Computed values

TiNb$_2$Si$_6$ (space group C222, #21)
functional: PET-MAD-S 1.6 (machine-learned potential)
cell volume per atom: 14.3 Å³ per atom